crystal	system	theory	distance between the yttrium and bromine atoms [angstrom]
gaseous YBr⁻	doublet, anion of: yttrium monobromide	ωB97X-D3(BJ)	2.679